DFT results

Task: estimate the vdW-DF-C09 result for TaMnNi5Rh (space group Pmmm).
Answer: density of states within about 0.2 eV of the Fermi level 0.811 states/eV per atom, spin polarisation near the Fermi level 3.16 % and largest spin moment on one atom 3.284 μB

Task: estimate the revTPSS result for NaLiScSbS4 (space group P2/m).
Answer: theoretical band gap 1.39 eV

When unstrained SiC (P63mc) is measured, the refractive index is 2.68 (single crystal, single value for birefringent crystal).
Q: What does SCAN0 give for SiC (space group P3m1) ([11-20]–[0001] shear strain: +2.25%)?
A: The onset of strong absorption (10 per μm) is 6.559 eV, the reflectance at 589 nm is 17.26 %, the refractive index at 589 nm is 2.421, the extinction coefficient at 589 nm is 0.000, the refractive index at 193 nm is 3.229 and the extinction coefficient at 193 nm is 0.121.

Q: What does DFT (PBEsol) give for TaNb5P6 (space group Amm2) (under biaxial strain of -2% in the (100) plane)?
A: The density of states within about 0.4 eV of the Fermi level is 0.274 states/eV per atom, the energy relative to the unstrained cell is 12.04 meV/atom and the mean in-plane stress, positive in tension is -6.207 GPa.